| Compound | Space group | System | Functional | Density of states within about 0.4 eV of the Fermi level [states/eV per atom] |
|---|---|---|---|---|
| RuO2 | P42/mnm | Cd substituting for Ru, 6.25% Cd | r2SCAN+rVV10+SOC | 0.585 |
| AlB3N3As | Pm | C substituting for N (site 3 of 3), 1 in 12 | HSE06 | 0.083 |